DFT results

Zr3HfCN3 in No. 160, +1.5% strain along [1-100], no Poisson relaxation | DFT-PBEsol | density of states within about 0.2 eV of the Fermi level: 0.308 states/eV per atom | energy relative to the unstrained cell: 3.741 meV/atom | uniaxial stress, positive in tension: 6.796 GPa
B2 FeCo in No. 221, [110] axis strained uniaxially by -2% | DFT-PBEsol | density of states within about 0.2 eV of the Fermi level: 0.738 states/eV per atom | mean Fermi velocity: 3.387 10⁵ m/s | spin polarisation near the Fermi level: -62.19 % | largest spin moment on one atom: 2.695 μB | energy relative to the unstrained cell: 3.995 meV/atom | uniaxial stress, positive in tension: -5.136 GPa; vs expt.: unstrained FeCo (ordered CsCl type, Pm-3m): ordered moment = 3.05 μB (for Fe, approximate)
Ge5Sn in No. 119, +1.5% strain along [001], no Poisson relaxation | DFT (LDA) | density of states within about 0.2 eV of the Fermi level: 0.055 states/eV per atom | energy relative to the unstrained cell: 1.730 meV/atom | uniaxial stress, positive in tension: 1.524 GPa
Nb3ZrN4 in C2/m, on the lattice of Hf3ZrN4 | DFT-r2SCAN | density of states within about 0.2 eV of the Fermi level: 0.336 states/eV per atom
Ni2CoSi6 in No. 71, biaxial ε∥ = -0.5%, (001) plane | DFT-PBEsol | density of states within about 0.2 eV of the Fermi level: 0.143 states/eV per atom | energy relative to the unstrained cell: 0.697 meV/atom | mean in-plane stress, positive in tension: -1.697 GPa
RuZrSr2O6 in No. 12 | DFT-PBE | density of states within about 0.2 eV of the Fermi level: 0.260 states/eV per atom | spin polarisation near the Fermi level: -98.21 % | largest spin moment on one atom: 1.410 μB
GaAgOTe in No. 160, at 2 GPa | DFT-r2SCAN | density of states within about 0.2 eV of the Fermi level: 0.311 states/eV per atom
AgMo in No. 65, [100] axis strained uniaxially by +2.4% | DFT-PBEsol | density of states within about 0.2 eV of the Fermi level: 0.662 states/eV per atom | mean Fermi velocity: 5.931 10⁵ m/s | energy relative to the unstrained cell: 0.426 meV/atom | uniaxial stress, positive in tension: 0.230 GPa
Ag2CuAl in P3m1, +1.6% uniaxial strain along [11-20], other dimensions held | DFT-PBEsol | density of states within about 0.2 eV of the Fermi level: 0.210 states/eV per atom | energy relative to the unstrained cell: 2.042 meV/atom | uniaxial stress, positive in tension: 2.637 GPa
Bi2NiTe4, 2D slab | DFT-PBEsol | density of states within about 0.2 eV of the Fermi level: 0.699 states/eV per atom
InMgLi2 in No. 225 | DFT-PBE | density of states within about 0.2 eV of the Fermi level: 0.312 states/eV per atom | mean Fermi velocity: 9.974 10⁵ m/s
Pt5PdGe3 in No. 38, shear strain of +1.8% between the [100] and [001] directions | revPBE | density of states within about 0.2 eV of the Fermi level: 0.214 states/eV per atom